Task: estimate the ωB97M-V//r2SCAN+rVV10 result for the reaction Ga(CH3)3(g) → Ga(CH3)2* + CH3* (dissociative adsorption; Ga(CH3)2 goes to the N atom and CH3 to the In atom) at two bonded surface atoms (bare In and bare N) on clean InN (11$\bar{2}$0) (1.40 nm² cell) (remark: r2SCAN+rVV10 missed its lab check on barriers; a barrierless path may exist).
Answer: activation energy with respect to the adsorbed reactant 0.14 eV, transition-state energy relative to the separated reactants -1.90 eV and ΔE‡_rev 0.42 eV

Task: estimate the r2SCAN+rVV10//rev-vdW-DF2 result for the reaction Rh(acac)(cod)* → Rh(cyclo[CCH2CH2CHCHCH2CH2CH])(acac)* + H* on Rh(211) precovered with 7.9 O per nm² (1.78 nm² cell, acac: acetylacetonate, cod: 1,5-cyclooctadiene) (remark: the same calculation in rev-vdW-DF2 missed its lab check on clean surfaces' barriers; the surface itself rearranges; the clean surface was searched harder than the layer; the slab's lower magnetic state isn't used; it binds differently on the clean surface).
Answer: difference in gas-referenced transition-state energy between the covered and clean surfaces (covered − clean) 2.84 eV

Q: What does r2SCAN molecular dynamics give for one impact of a neutral 25 eV H atom on bare TiN(100) slab (incident along the normal, on a line that passes 1.08 Å from N at the top and 1.12 Å from Ti 0.2 Å below the top, slab at 0 K, depths below the host's highest atom, negative above it) (remark: the slab is thin for this impact; one trajectory, not a mean; leaves out the loss to the electrons, which may be larger)?
A: The depth of the projectile at t = 68.5 fs is 3.64 angstrom.

Task: estimate the HSE06 on r2SCAN geometries result for an H atom (of a hydroxyl; nearest O at 0.979 and 1.91 Å; its O has Zn at 1.95 Å (which has 4 O), Zn at 1.95 Å (4 O), In at 2.64 Å (4 O)) at interstitial H (charge -1; as a hydroxyl; nearest metals Zn at 2.3 Å, Zn at 2.4 Å, Ga at 2.6 Å, Zn at 2.8 Å and Ga at 3.1 Å) in In-Ga-Zn oxide (amorphous, 1:2:1 metal atomic ratio) (remark: such values missed their lab check, which had only other elements; a learned potential made the glass; metals trap two of the electrons, and in HSE06 such forms are almost never as stable as charge +1).
Answer: C_Q(²H) 0.252 MHz and EFG asymmetry parameter η 0.10

Task: estimate the DD-r2SCAN result for germanium at the hafnium position (GeHf) in zircon-type hafnium orthosilicate (net spin 1 μB at charge -1 and 0 μB at charge -2) (remark: one charge is never the lowest (negative U); such barriers missed their lab check, and real ones can be far lower).
Answer: classical activation energy for electron capture at charge -1, from the CC diagram 0.86 eV and Marcus barrier for electron capture in charge state -1 0.82 eV

Task: estimate the rev-vdW-DF2 result for the band of the O-H stretch of weakly hydrogen-bonded OH bonded to Si (the lower in wavenumber of 2 such; 2 modes per cell) at the reacting site before the step O-H* + HfI4 → O-HfI3* + HI on α-cristobalite SiO2(101) with 4.9 single silanols per nm² (1.6 nm² cell) (remark: such values missed their lab check in r2SCAN+rVV10).
Answer: intensity-weighted centroid of the harmonic frequencies 3539 cm⁻¹

Q: What does RPBE on rescaled r2SCAN geometries give for an excess hydrogen atom in a-W$_{64}$B$_{20}$N$_{16}$ (in one cell, at the highest saddle of the easiest endless path, with nearby atoms W 1.86, B 1.93, W 1.94, W 2.22, W 2.35 Å away, without zero-point energy) (remark: not checked against measurements; for H in metallic glasses such barriers are mostly above the measured ones; a learned potential made the glass)?
A: The activation energy of permeability (per atom, from H$_2$ gas) is 0.85 eV and the activation barrier for diffusion is 0.81 eV.

Task: estimate the r2SCAN+rVV10 result for ZrCl$_4$ adsorbate on Si(111) with a complete Si–OH termination layer (coverage 0.87 per nm², intact) (remark: not checked against measurements; an idealized termination; at best metastable, as a reacted form is lower in r2SCAN+rVV10).
Answer: adsorption energy (negative if bound) -1.14 eV

Task: estimate the harmonic transition-state theory on RPBE//rev-vdW-DF2 result for the reaction Ru(acac)2(CO)2* + O* → Ru(acac)2(CO)* + CO2* on Ru(0001) precovered with 5.0 O per nm² (1.59 nm² cell, acac: acetylacetonate) (remark: the barrier may be too low, as DFT didn't follow the whole path; DFT didn't follow the whole path; may be too fast, as any rise to the separated fragments isn't counted).
Answer: base-10 logarithm of the per-site forward rate constant in s⁻¹ at 200 °C and unit coverages -4.0, base-10 logarithm of the per-site forward rate constant in s⁻¹ at 300 °C and unit coverages -1.1 and base-10 logarithm of the per-site forward rate constant in s⁻¹ at 400 °C and unit coverages 1.0

Task: estimate the binary-encounter-Bethe (BEB) theory on G0W0 levels//ωB97X-D3(BJ) result for gaseous AuCl(N2) (name: chloro(dinitrogen)gold) (remark: not checked against measurements).
Answer: total cross section for ionization by electron impact at 100 eV 12.5 Å², total cross section for ionization by electron impact at 200 eV 10.2 Å², total cross section for ionization by electron impact at 500 eV 6.14 Å² and total cross section for ionization by electron impact at 1000 eV 3.76 Å²

Task: estimate the RPBE//r2SCAN+rVV10 result for the reaction OH* + CF3COOH → O2CCF3* + H2O (surface group's replacement) on bixbyite Y$_2$O$_3$(111) with a bridging hydroxyl coverage of 3.1 OH/nm² (1.94 nm² cell) (remark: not checked against measurements).
Answer: reaction energy ΔE, separated reactants → separated products -0.47 eV

Task: estimate the DFT (r2SCAN) result for an O atom (bonded to 1 In, 1 Ga and 1 Zn; 3.44 Å from the defect) at an O vacancy (charge +2; the missing O was bonded to 1 Ga and 2 Zn; nearest metals Zn at 2.4 Å, Zn at 2.5 Å, Ga at 3.0 Å, Zn at 3.1 Å and Ga at 3.3 Å) in In-Ga-Zn oxide (amorphous, 1:1:2 metal atomic ratio) (remark: such values missed their lab check; a learned potential made the glass).
Answer: NQCC C_Q for ¹⁷O 5.98 MHz and EFG asymmetry parameter η 0.16

Q: What does hybrid DFT (HSE06) give for Ge on Si's site next to Si on N's site in β-Si3N4 (P63/m) (charge +2, spin 1/2, on the N site with 3 Si at a mean 1.74 Å, about Cs symmetry, nucleus: N with 3 Si at 1.72 to 1.74 Å, 3.99 Å from the atom with the most spin, mean of 2 alike)?
A: The integrated p spin density inside the atomic PAW sphere is 0.007 electrons.

Q: What does rev-vdW-DF2 give for H ingress at the Si-terminated (110) face of Mo$_3$Si (the most weakly bound atom of an adsorbed layer of 10.3 H atoms/nm² (7 per cell), with the others left on the surface, from its most stable site on the surface to that up to 2.15 Å deep) (remark: not checked against measurements; a lower route may have been missed)?
A: The effective barrier for the overall process, ZPE not included is 1.01 eV, the zero-point energy correction to the barrier is -0.01 eV and the frequency prefactor evaluated at 300 °C is 8.4e+12 s⁻¹.

Task: estimate the LAK on r2SCAN geometries result for an O atom (bonded to 2 In and 2 Zn; to 1 In and 2 Zn without the defect; 3.53 Å from the defect) at an O vacancy holding one H (charge +1; as H on metal; the missing O was bonded to 2 In and 1 Zn; nearest metals Zn at 1.8 Å, In at 2.1 Å, In at 2.6 Å, In at 3.7 Å and Zn at 3.8 Å) in a-InZnO (In:Zn = 2:1) (remark: such values missed their lab check; a learned potential made the glass; includes a lasting rearrangement of the glass).
Answer: NQCC C_Q for ¹⁷O 5.00 MHz

Q: What does DFT (r2SCAN) give for a single aluminum vacancy near the interface of fully strained Al$_{0.5}$Ga$_{0.5}$N on (0001)-oriented GaN (6.0 Å into the Al0.5Ga0.5N from interface 2, the N face, (000-1), of GaN against Al0.5Ga0.5N, at a site bonded to 4 N) (remark: one site in one model; the defect moves or rebonds away from this site; a broken-symmetry spin state; the same calculation in HSE06 missed its lab check)?
A: The effective electron correlation energy, U_eff, of the defect in charge state +1 is 0.19 eV.

Task: estimate the PBEsol on r2SCAN geometries result for an interstitial osmium atom (Os$_\text{i}$) in tantalum mononitride (No. 187) (remark: not checked against measurements).
Answer: heat of solution of Os from bulk osmium 13.02 eV

Q: What does r2SCAN with HSE06 band edges give for cobalt at the zinc position (CoZn) in MgZnO$_2$ (No. 26) (an ordered alloy) (remark: less sure for a partly filled d or f shell; the host's gap may be too narrow; this method missed its lab check)?
A: The (2+/+) double donor level above the valence band is 0.34 eV, the (2+/+) double donor level below the conduction band is 3.53 eV, the (+/0) donor level above the valence band is 1.86 eV and the (+/0) donor level below the conduction band is 2.00 eV.

Task: estimate the r2SCAN+rVV10 result for polar Pca2₁ ZrO$_2$ containing Nd on 6.25% of cation sites together with compensating O-site vacancies on 1.56% of O sites ((111) film at -2% biaxial strain, one quasi-random Zr30Nd2O63 cell, lowest unconstrained path found for polarization reversal in 32 formula units) (remark: not checked against measurements).
Answer: transition-state energy for polarization switching, relative to the initial polar state 28.1 meV per formula unit

Q: What does optB88-vdW//rev-vdW-DF2 give for the bimolecular surface reaction of WF$_6$ and Si(CH$_3$)$_3$ adsorbates to WF$_5$ and SiF(CH$_3$)$_3$ adsorbates on the (110) face of tungsten (remark: the same calculation in rev-vdW-DF2 missed its lab check; an adsorbed state has a lower form, perhaps behind a barrier; the path may rise further; a lower path, on which other bonds change too, may exist; only an estimate, as no saddle converged; further bonds break past the saddle)?
A: The E$_a$ relative to separately adsorbed reactants is 0.58 eV.

Task: estimate the DFT (r2SCAN) result for an O atom (bonded to 4 Zn; 2.21 Å from the defect) at an O vacancy (charge +2; the missing O was bonded to 1 In and 2 Zn; nearest metals Zn at 1.9 Å, Zn at 2.2 Å, Zn at 2.6 Å, In at 3.0 Å and In at 3.4 Å) in amorphous In-Ga-Zn oxide (In:Ga:Zn = 1:1:4) (remark: not checked against measurements; a learned potential made the glass; without the cell's charged background, about 0.2 eV higher per unit of positive charge; with the core hole its sign may differ).
Answer: initial-state contribution to the O 1s binding energy shift from the average over O atoms in the defect-free film 0.06 eV and O 1s binding energy shift in the initial-state approximation, relative to the same atom without the defect 0.41 eV

Q: What does HSE06 on r2SCAN geometries give for an In atom (neighbours O at 2.01, 2.05, 2.07 and 2.08 Å; nearest metal Ga at 3.16 Å; 3.41 Å from the defect) at an O vacancy holding one H (charge 0; as H on metal; the missing O was bonded to 3 Ga; nearest metals Ga at 1.8 Å, Ga at 2.1 Å, Ga at 2.3 Å, Zn at 2.8 Å and Ga at 3.1 Å) in In-Ga-Zn oxide (amorphous, 1:4:1 metal atomic ratio) (remark: not checked against measurements; a learned potential made the glass; this method's Ga and In couplings were 30 to 70% too small in two measured radicals; the isotropic part lacks core polarization; this form is never the stable one in HSE06)?
A: The ¹¹⁵In isotropic hyperfine coupling constant is 115 MHz, the ¹¹⁵In hyperfine interaction along the principal axis of weakest coupling is 113 MHz, the principal hyperfine parameter A$_{ii}$ of ¹¹⁵In (second largest in magnitude) is 113 MHz and the largest-magnitude principal value of the ¹¹⁵In hyperfine tensor is 119 MHz.

Task: estimate the RPBE//r2SCAN+rVV10 result for the ligand transfer F* + TiCl4 → Cl* + TiFCl3, which hands Cl to a top Zr atom (originally bonded to 6 F; already with 1 Cl in place of as many F) on β-ZrF$_4$ (100) surface (1.54 nm² cell) (remark: r2SCAN+rVV10 missed its lab check on barriers; a higher saddle may lie on the way; a lower path may exist).
Answer: reaction barrier with respect to the adsorbed reactant 1.23 eV, transition-state energy relative to the separated reactants 1.92 eV, E$_{TS}$ − E$_{products}$(ads) 0.97 eV and effective barrier including desorption, defined as the largest rise from any state to a later state 1.92 eV

Task: estimate the HSE06 ΔSCF on r2SCAN geometries result for a Ga atom (neighbours O at 1.84, 1.89, 1.94, 2.00 and 2.05 Å; nearest metal Ga at 3.04 Å; 2.52 Å from the defect) at interstitial H (charge +1; as a hydroxyl; nearest metals Ga at 2.4 Å, Ga at 2.5 Å, Ga at 3.0 Å, Ga at 3.1 Å and Ga at 3.2 Å) in glassy Ga$_2$O$_3$ (remark: not checked against measurements; a learned potential made the glass; without the cell's charged background, about 0.2 eV higher per unit of positive charge).
Answer: ΔE$_B$(Ga 2p) with respect to the pristine-film Ga average 0.44 eV